{"formula": "a-InGaZnO4 (cooling rate 270 K/ps)", "case": "O atom (bonded to 1 In, 1 Ga and 1 Zn; 3.91 Å from the defect) at interstitial H (charge +1; as a hydroxyl; nearest metals Ga at 2.5 Å, In at 2.7 Å, Zn at 3.0 Å, In at 3.2 Å and Ga at 3.6 Å)", "xc": "LAK on r²SCAN geometries", "remark": "such values missed their lab check; a learned potential made the glass", "C_Q(¹⁷O) [MHz]": 4.26}